[r2SCAN+rVV10] SbBrF8 in Pcca: n(Sb 5s) per atom summed over filled states = 0.6, DOS-weighted average of E − E_VBM over occupied Sb 5s states = -8.04 eV, n(Sb 5p) per atom summed over filled states = 0.8, DOS-weighted average of E − E_VBM over occupied Sb 5p states = -4.68 eV, n(Br 4p) per atom summed over filled states = 3.2, DOS-weighted average of E − E_VBM over occupied Br 4p states = -3.79 eV
[r2SCAN meta-GGA] Sc5Bi2Sb2 in Cmce: theoretical Eg^SOC = 0.00 eV
[r2SCAN meta-GGA] ZnMgCa in Cmcm: bare Drude plasma energy = 5.38 eV, minimum principal-axis bare plasma energy ħω_p,min = 4.86 eV, first (lowest) plasmon energy = 10.83 eV, plasmonic figure of merit −ε′/ε″ at 633 nm = 1.3, solar absorptance αs (opaque) = 24 %, T_lum (film thickness 10 nm) = 35 %
[r2SCAN meta-GGA] Zn3AgF8 in Cm: magnetic moment at the Ag site = 0.53 μB
[r2SCAN+rVV10 shifted to the HSE06 gap] C26H24N6O4 in P-1: refractive index at 589 nm for light polarized at 33° to b = 1.56, n(589 nm) at 28° from the a axis = 1.90, 589 nm refractive index for polarization 35° off the c-axis = 2.42
[HSE06 hybrid DFT] RhCu2K3F9 in P-3m1: theoretical band gap Eg = 0.00 eV
[r2SCAN meta-GGA] Sc3RhPt2 in Cmmm: n(Sc 3d) per atom summed over filled states = 1.8, band center ε_3d − EF of occupied Sc states = -3.01 eV, n(Rh 4d) per atom summed over filled states = 8.5, band center ε_4d − EF of occupied Rh states = -2.79 eV, n(Pt 5d) per atom summed over filled states = 9.0, band center ε_5d − EF of occupied Pt states = -3.95 eV
[r2SCAN meta-GGA] Sn2Zn in Fm-3m: interband part of Im ε(ω) at a photon energy of 3 eV = 6.4, interband part of Im ε(ω) at a photon energy of 5 eV = 3.4
[r2SCAN+rVV10] RaSrMgP2 in Cmc21: conduction-band density-of-states effective mass = 0.48 m₀, NC (300 K) = 8.3e+18 cm^-3, energy offset of the second conduction band from the first = 0.91 eV, effective mass of holes = 0.69 m₀, hole DOS mass mdh = 0.82 m₀, effective DOS Nv (T = 300 K) = 1.9e+19 cm^-3
[r2SCAN+rVV10] ZrCuRbSe3 in P2_1/m: conduction-band density-of-states effective mass = 1.3 m₀, NC (300 K) = 3.8e+19 cm^-3, energy offset of the second conduction band from the first = 0.16 eV, effective mass of holes = 0.86 m₀, hole DOS mass mdh = 1.8 m₀, effective DOS Nv (T = 300 K) = 6.1e+19 cm^-3
[r2SCAN+rVV10 shifted to the HSE06 gap] TiInBa2Te5 in Cmc2_1: long-wavelength refractive index = 2.86, high-frequency relative permittivity = 8.17, refractive index at 589 nm = 3.59, zero-frequency electronic birefringence Δn(0) = 0.113, optical anisotropy Δn (589 nm) = 0.565, direct absorption edge (α = 1 μm⁻¹) = 1.43 eV
[r2SCAN meta-GGA] Ga2CuPd3 in Ibam: V/N = 14.6 A^3/atom
[r2SCAN meta-GGA] InCu2SeS2 in Cc: Cu 3d projected DOS at the Fermi level (states/eV per Cu atom) = 0.63, In 5s projected DOS at the Fermi level (states/eV per In atom) = 0.011, In 5p projected DOS at the Fermi level (states/eV per In atom) = 0.044, Se 4p projected DOS at the Fermi level (states/eV per Se atom) = 0.35, S 3p projected DOS at the Fermi level (states/eV per S atom) = 0.57
[r2SCAN+U+rVV10 shifted to the HSE06 gap] FeI3Br4 in Imm2: theoretical optical absorption onset relative to Eg = 0.25 eV, direct absorption edge (α = 10 μm⁻¹) = 2.34 eV, α_dir(589 nm) = 1.2 per μm, ideal solar cell efficiency for a 0.5 μm thick absorber with direct absorption only = 19.5 %
[r2SCAN meta-GGA] TlK in P6_3/mmc: n(K 3p) per atom summed over filled states = 6.0, band center ε_3p − EF of occupied K states = -15.92 eV, n(Tl 6s) per atom summed over filled states = 1.5, band center ε_6s − EF of occupied Tl states = -6.51 eV, n(Tl 6p) per atom summed over filled states = 2.2, band center ε_6p − EF of occupied Tl states = -1.77 eV
[r2SCAN+rVV10] Ba3PdBi2 in Pnma: electron effective mass me* along the c direction = 0.43 m₀, electron effective mass along b = 0.47 m₀, electron effective mass along a = 0.77 m₀